DFT results

gaseous CrO2(OH)2 (name: dihydroxodioxochromium) was studied in ωB97X-D3(BJ), where its distance from the Cr centre to the nearest ligand O atom equals 1.540 Å, its center-to-ligand d_max(Cr–O) equals 1.748 Å, its smallest O–Cr–O bond angle equals 108 ° and its widest O–Cr–O angle equals 111 °.